First-principles data

Q: What does transition-state theory with Eckart tunneling on PW6B95-D3(BJ)//ωB97X-D3(BJ) give for the gas-phase reaction of Pt(CH3)2 with N2H4 giving the oxidative-addition product Pt(CH3)2(NH2)2 (remark: the same calculation in ωB97M-V missed its lab check on rates; spin-contaminated; may be far slower at low pressure)?
A: The log₁₀ of the second-order rate constant (cm³ molecule⁻¹ s⁻¹) in the infinite-pressure limit at 100 °C is -23.1, the log₁₀ of the second-order rate constant (cm³ molecule⁻¹ s⁻¹) in the infinite-pressure limit at 200 °C is -21.2, the log₁₀ of the second-order rate constant (cm³ molecule⁻¹ s⁻¹) in the infinite-pressure limit at 300 °C is -20.0 and the log₁₀ of the second-order rate constant (cm³ molecule⁻¹ s⁻¹) in the infinite-pressure limit at 400 °C is -19.0.